DFT results

With rev-vdW-DF2, we obtain for O3/O-terminated TiN(111), the O filling every site of the would-be next N layer (coverage 1.08 per nm², intact) (remark: an idealized termination; at best metastable, as a reacted form is lower in r2SCAN+rVV10; a bond of the surface opens) a shortest O_ads–Ti_surf bond distance of 1.90 angstrom.
Calculations on CH3O on the Si/Ti-terminated C54 TiSi2(131) surface (a < b < c setting) with rev-vdW-DF2 yield a smallest bond length between O of the adsorbate and Ti of the surface of 1.78 angstrom, a r(C–H) within the adsorbate of 1.10 angstrom and a r(C–O) within the adsorbate of 1.40 angstrom.
With r2SCAN+rVV10, we obtain for MeOH adsorbed on bare rutile TiO2(110) (coverage 0.87 per nm², intact) a shortest O_ads–Ti_surf bond distance of 2.15 angstrom, a shortest O-H···O hydrogen bond length, from the adsorbate's H to the acceptor of 1.82 angstrom, a largest-magnitude change in O-H bond length on adsorption (signed) of 0.028 angstrom, a largest-magnitude change in C-O bond length on adsorption (signed) of 0.017 angstrom and a largest-magnitude change in C-H bond length on adsorption (signed) of -0.006 angstrom.